Simulation summary

compound  space group  method  remark  result
BaTaH7  P21  DFT (r2SCAN)  -  formation energy relative to the convex hull 0.0 meV/atom; cohesive energy (E_coh) 3.32 eV atom⁻¹; D_calc 5.60 g cm⁻³; formation enthalpy with spin-orbit coupling -0.393 eV atom⁻¹
monoclinic Rb2TaCl4F2  C2/m  r2SCAN+rVV10 shifted to the HSE06 gap  -  computed optical absorption onset relative to E_g 0.35 eV; threshold energy for direct absorption of 10 per micrometer 2.87 eV; absorption coefficient at 589 nm from direct transitions 0.00 per μm; ideal solar cell efficiency η (thickness L = 0.5 μm, direct absorption) 2.6 %
monoclinic titanium cobalt iridium antimonide Ti2CoIrSb2  Pm  r2SCAN shifted to the HSE06 gap  -  refractive index n_b at 589 nm 5.62; refractive index n at 43° from [100] (λ = 589 nm) 5.65; refractive index at 33° from [001] at a wavelength of 589 nm 5.67
tetragonal intermetallic Sc5AuIn4  P4/mmm  DFT (r2SCAN)  -  Sc 3d partial density of states at the Fermi level per eV per Sc atom 0.97; Au 5d partial density of states at the Fermi level per eV per Au atom 0.10; In 5s partial density of states at the Fermi level per eV per In atom 0.022; In 5p partial density of states at the Fermi level per eV per In atom 0.21
Zr2CoP  Amm2  DFT (r2SCAN)  With all its spins parallel, the crystal lies 15 meV per spin above this order in r2SCAN, which is far less than in the model. So its spins don't follow the model, and none of these values can be relied on  average spin moment per Co atom including induced moments 1.43 Bohr magnetons
tetragonal intermetallic Zr2TiIr9  P4/mmm  DFT (r2SCAN)  -  single-crystal elastic constant C11 449 GPa; single-crystal elastic constant C12 224 GPa; single-crystal elastic constant C13 223 GPa; single-crystal elastic constant C33 450 GPa; single-crystal elastic constant C44 219 GPa; single-crystal elastic constant C66 222 GPa
monoclinic C14H10O6U  C2/m  r2SCAN+rVV10  -  single-crystal elastic constant C44 12.1 GPa; single-crystal elastic constant C55 4.9 GPa; single-crystal elastic constant C66 5.4 GPa; single-crystal elastic constant C15 -1.5 GPa; single-crystal elastic constant C25 0.8 GPa; single-crystal elastic constant C35 1.9 GPa
orthorhombic intermetallic EuIrIn4  Pmma  DFT (r2SCAN)  -  main component V_zz of the EFG tensor at Eu -9.32 ×10²¹ V/m²; (V_xx − V_yy)/V_zz at the Eu site 0.89; modulus of the europium nuclear quadrupole coupling e²Qq/h 203 MHz; highest zero-field quadrupole resonance frequency of the Eu nuclei 54.8 MHz